Calculated properties

Formula & Symmetry & System & Theory & Result \\
\hline
ScAlN2 & P3m1 & -3% biaxial strain in the (0001) plane & LAK & volume per atom 12.2 Å3/atom \\
hexagonal La2O2S & - & - & HSE06@PBE & calculated bandgap 4.42 eV \\